* MgTeS3(0001) slab in R3c: r²SCAN+rVV10 surface energy γ 0.33 J m-2